Simulation summary

PBE predicts that V2PBr (Amm2, #38) (at a pressure of 2.5 GPa) has a density of states within about 0.4 eV of the Fermi level of 0.718 states/eV per atom, a spin polarisation near the Fermi level of 13.34 % and a largest spin moment on one atom of 0.703 μB.
PBEsol gives Al4Au3Ag3La2 (Amm2, #38) (at the lattice parameters of La2Ag3Cu3Al4) a density of states within about 0.4 eV of the Fermi level of 0.426 states/eV per atom.